DFT results

| compound | system | method | work function [eV] |
|---|---|---|---|
| CaZnIn4 | (110) film, about 13 Å thick (on the ordered crystal's own axes), with Sr for the outermost Ca | GAM | 3.28 |